At the HISS level, the (100) surface of Al4Ca (I4/mmm) (4.3 Å thick film) shows an E_vac − EF of 3.94 eV.
At the PET-OMat-S (machine-learned potential) level, the (11-20) surface of NSc2Sn (P63/mmc) (8.2 Å thick film) shows a surface energy σ of 1.24 J/m^2.